formula  space group  system  method  remark  result
CaCuSb  P63/mmc  (11-20) surface, 4.4 Å film  DFT-PBEsol  -  surface energy 0.93 J/m²
N4 Ru1 Ti1 Zr2  P2₁/m, #11  (010) slab, 4.8 Å film  SevenNet-0 (machine-learned potential)  -  surface energy 1.58 J/m²
Hf1 O12 Y4 Zr2  P1̄, #2  -  DFT-PBEsol  -  formation energy -3.69 eV per atom
AlSiTe  C2/m  -  r²SCAN+rVV10  -  bulk modulus 34 GPa
Ce1 Ru1 Sn1  C2/m, #12  -  DFT (LDA)  doubtful: the average over energy may be far from the value at the Fermi level itself, and can even change the other way  density of states within about 0.2 eV of the Fermi level 1.273 states/eV per atom
Hf1 S4 Sc2  Cmmm, #65  Hᵢ⁰, 28-atom cell, from the pure elements  r²SCAN+SOC  doubtful: it includes the strain energy of another functional's geometry  formation energy 0.75 eV
Al1 Ba1 H1 Sn1  P3m1, #156  (112̄0) slab, 6.9 Å film  DFT-HSE06  -  calculated band gap 0.40 eV
4H-AgI  -  two-dimensional (2D) nanosheet, 2 layers  HSE06+D3  -  cleavage energy 0.18 J/m²
F1 In1 O3 Se1  P1̄, #2  (001) slab, 19.6 Å film  sX-LDA  -  electron affinity 3.98 eV
ramsdellite TiO2  Pnma  Ir substituting for Ti, 1 in 8  r²SCAN+rVV10  -  substitution energy 8.14 eV
Br2 Cl1 Rb1  Cm, #8  (010) slab, 7.7 Å film  DFT-HSE06  -  electron affinity 3.52 eV
Al3 Ga1 In2 P6  P3m1, #156  Pb_In (site 1 of 2), 1 in 6  LAK  -  largest spin moment on one atom 0.139 μB
ordered ZnSn₀.₅Si₀.₅N₂  I4̄, #82  Zn_Si⁰, 40-atom cell  DFT-r2SCAN  doubtful: the moment doesn't fit the electron count, so bands are partly filled on this k-mesh  net spin moment of the cell 1.884 μB; largest spin moment on one atom 0.233 μB
Ga3 V1  I4/mmm, #139  (100) slab, 3.7 Å film  WC  -  calculated band gap 0.00 eV
B4 Co2 La2 Rh3  Fmmm, #69  Rh_La⁰, 33-atom cell  DFT-PBEsol  -  density of states within about 0.4 eV of the Fermi level 0.358 states/eV per atom
C1 Nb1 Ru1 Zr1  P6̄m2, #187  -  DFT-HSE06  -  calculated band gap 0.00 eV
As1 Li1 Rb2  Cmcm, #63  -  DFT-PBEsol  doubtful  static dielectric constant 12.8
IrAlF6  R-3  -  DFT (LDA)  doubtful  hole mass (harmonic mean over directions) 6.862 m_e
H1 In1 K1 Sb1  R3m, #160  v_Sb⁰, 52-atom cell  DFT-r2SCAN  -  mean outward shift of the defect site's first shell of neighbours -0.556 Å; largest shift of a host atom 0.567 Å
Ni1 Ru3 Sc2  R3̄m, #166  Oᵢ⁰, 24-atom cell, from the pure elements  DFT-r2SCAN  -  formation energy -1.67 eV
Ga2 Ti1  -  (001)-cut slab, about 12 Å thick, with Al for the outermost Ga  DFT-r2SCAN  -  density of states within about 0.2 eV of the Fermi level 0.385 states/eV per atom
Ag1 As1 Cs2  Cmcm, #63  Csᵢ⁰, 32-atom cell, from the pure elements  WC  doubtful: it includes the strain energy of another functional's geometry  formation energy 1.57 eV
Ag1 Cu2  -  (112̄0)-cut slab, about 8 Å thick ({211} on the underlying cubic axes), with Al for the outermost Ag  DFT-PBEsol  doubtful  work function 4.49 eV
C1 Hf1 Ru1 W1  P6̄m2, #187  Re_W, 1 in 8  DFT-PBEsol  -  density of states within about 0.4 eV of the Fermi level 0.538 states/eV per atom
Pt3 S2 Se6 V1  -  Rh_Pt (site 3 of 3) in a sheet, 11.1% Rh  r²SCAN+rVV10  -  work function 5.55 eV
PdCu8  I4/mmm  (100) surface, 15.3 Å film  HISS  doubtful  density of states within about 0.2 eV of the Fermi level 0.256 states/eV per atom
In1 Pd2 Ti1  P6₃/mmc, #194  (112̄0) slab, 8.7 Å film  DFT-r2SCAN  -  density of states within about 0.2 eV of the Fermi level 0.702 states/eV per atom
Cu2HfP2  P-3m1  (11-20) surface, 9.4 Å film  DFT-r2SCAN  -  mean distance to the nearest neighbour 2.347 Å; distance between the film's outermost nuclei 7.863 Å; shortest distance between two atoms 2.250 Å
Au1 Mo1 V2  P4/nmm, #129  (100) slab, 9.2 Å film  BEEF-vdW  doubtful: it includes the strain energy of another functional's geometry  surface energy 2.29 J/m²
Nb1 Te8 V3  R3̄m, #166  -  r²SCAN+rVV10  -  net magnetic moment 0.36 μB per atom
CaLaCo4P4  P4/mmm  (101) surface, 3.5 Å film  DFT-HSE06  -  net magnetic moment 0.50 μB per atom
Cu2Sb2Se5  -  neutral Sb vacancy in a sheet, 36-atom cell, from the pure elements  DFT-PBEsol  -  formation energy 0.99 eV